Calculated properties

CH$_{3}$CHI on the (111) surface of iridium precovered with 4.8 iodine atoms per nm², lateral cell area: 1.03 nm² by optB88-vdW//rev-vdW-DF2 (remark: the same calculation in rev-vdW-DF2 missed its lab check on clean surfaces; an adsorbed state may be short-lived) -> formation energy (against CH4(g), HI(g) and H2(g)) 1.17 eV
cyclo[CCCCHCHCH] adsorbed on Rh(100) by RPBE//rev-vdW-DF2 (remark: the same calculation in rev-vdW-DF2 missed its lab check) -> formation energy (against CH4(g) and H2(g)) 8.94 eV
CH$_{2}$C(CH)O on the Al/Ru-terminated (110) surface of RuAl by rev-vdW-DF2 (remark: this method missed its lab check) -> formation energy (against CH4(g), H2O(g) and H2(g)) 2.58 eV
Al(CH$_{3}$) adsorbed on the Al/Cu-terminated (101) surface of θ-CuAl$_{2}$ by rev-vdW-DF2 (remark: this method missed its lab check) -> formation energy (against Al(s), CH4(g) and H2(g)) 0.21 eV
F on O's site in amorphous In-Ga oxide (In:Ga = 1:5), at an O site originally bonded to Ga at 1.84 Å, Ga at 1.84 Å, Ga at 1.92 Å, Fermi level at the conduction band minimum, against ½F2 and ½O2 by hybrid DFT (HSE06) (remark: a learned potential made the glass; not checked against measurements; one site in one model; it settled at another place or with other bonds; includes a lasting rearrangement of the glass) -> formation energy (charge +1) 0.03 eV
near-interface hydrogen interstitial in SiO$_{2}$/Si(001) model 2, 1.1 Å within the Si at interface 1, 2 Si bonding partners in the +1 state and 1 Si in the -1 state, E$_{F}$ = VBM(Si), H$_{2}$ molecule as reference by HISS (remark: one site in one model; includes a wider rearrangement of the stack; its depth differs with its charge; not checked against measurements) -> formation energy (charge -1) 1.89 eV
O interstitial in amorphous In$_{2}$O$_{3}$, at a site where it rests at charge 0 as a peroxide ion, with O bonded to In at 2.20 Å, In at 2.49 Å, In at 2.58 Å, In at 2.65 Å, and O bonded to In at 2.21 Å, In at 2.27 Å, In at 2.31 Å, Fermi level at the conduction band minimum, against ½O2 by hybrid DFT (HSE06) (remark: a learned potential made the glass; not checked against measurements, and a related check on crystals missed; one site in one model) -> formation energy (charge -2) -0.16 eV
H atom trapped in an O vacancy in amorphous In-Ga-Sn-Zn oxide (In:Ga:Sn:Zn = 2:1:1:2), averaged over sites, Fermi level at E$_{C}$, chemical potentials from ½O$_{2}$ and ½H$_{2}$ by HISS (remark: a learned potential made the glass; not checked against measurements; some of its traps are shallow in r2SCAN, and may ionise in a larger cell; at some sites another trap is over 1 eV lower) -> formation energy (charge -1) 4.61 eV
C on Si's site near the interface of nitrided SiO2 on the polar faces of 4H-SiC, 6.4 Å into the 4H-SiC from interface 2, the C face, (000-1), of 4H-SiC against nitrided SiO2, at a site bonded to 4 C, Fermi level at the VBM of 4H-SiC, against graphite and Si by hybrid DFT (HSE06) (remark: one site in one model; not checked against measurements) -> formation energy (charge 0) 3.84 eV
atomic hydrogen adsorbed on the Si-terminated (110) surface of Mo$_{3}$Si with 17.7 preadsorbed fluorine atoms per nm², lateral cell area: 1.35 nm² by RPBE//rev-vdW-DF2 (remark: the same calculation in rev-vdW-DF2 missed its lab check on clean surfaces; the surface itself rearranges) -> formation energy (against H2(g)) 0.24 eV, change in adsorption energy from the clean surface (positive if weaker) 0.17 eV
interstitial O near the Al$_{2}$O$_{3}$/GaN(0001) interface, 3.2 Å into the GaN from interface 1, the Ga face, (0001), of GaN against Al2O3, bonded to 4 Ga at charge +2, bonded to 2 Ga + 1 N at charge 0, Fermi level at the VBM of GaN, against O2 molecules by HISS (remark: one site in one model; not checked against measurements) -> formation energy (charge 0) 1.32 eV
interstitial H near the interface of Al2O3 on cation-terminated In0.5Ga0.5As(001), 0.6 Å into the amorphous Al2O3 from interface 1, the upper cation-terminated (001) face of In0.5Ga0.5As against Al2O3, bonded to 1 O at charge +1, bonded to 1 O at charge -1, Fermi level at the VBM of In0.5Ga0.5As, against H2 molecules by HISS (remark: one site in one model; the H stays a proton, with its electrons on the stack's own atoms; not converged with the cell's size; not checked against measurements) -> formation energy (charge 0) 1.11 eV
atomic Ir adsorbed on Al/Ir-terminated IrAl(110) precovered with 5.9 Al(CH3) per nm², lateral cell area: 1.02 nm² by rev-vdW-DF2 (remark: this method missed its lab check on clean surfaces) -> formation energy (against Ir(s)) -0.28 eV, change in adsorption energy from the clean surface (positive if weaker) -1.98 eV
Me-amd adsorbed on Si-terminated NiSi2(111) precovered with 5.2 Cl per nm², 1.15 nm² cell, Me-amd: N,N'-dimethylacetamidinate by rev-vdW-DF2 (remark: this method missed its lab check on clean surfaces) -> formation energy (against CH4(g), NH3(g) and H2(g)) 2.60 eV, change in adsorption energy from the clean surface (positive if weaker) -0.45 eV
an O vacancy holding one H in amorphous In-Mg oxide (In:Mg = 5:1), mean over sites, Fermi level at the conduction band minimum, against ½O2 and ½H2 by HSE06 (relaxed in HSE06) (remark: a learned potential made the glass; not checked against measurements; only 6 of 12 sites gave a value; some of its traps are shallow in r2SCAN, and may ionise in a larger cell) -> formation energy (charge -1) 4.72 eV
COOH adsorbed on Ru(0001) already carrying 5.9 CH$_{3}$ adsorbates per square nanometre, lateral cell area: 1.02 nm² by RPBE//rev-vdW-DF2 (remark: the same calculation in rev-vdW-DF2 missed its lab check on clean surfaces) -> formation energy (against H2O(g), CH4(g) and H2(g)) 1.90 eV, change in adsorption energy from the clean surface (positive if weaker) 0.03 eV